Simulation summary

crystal & case & theory & remark & NQCC C_Q for ¹⁷O [MHz] \\
\hline
Ga$_{2}$O$_{3}$ in the amorphous state & O atom (bonded to 3 Ga at 1.84 to 1.96 Å) (the higher in coupling of 2 such), defect-free, quenched sample 6 & r2SCAN with semicore states & such values missed their lab check; a learned potential made the glass & 6.00 \\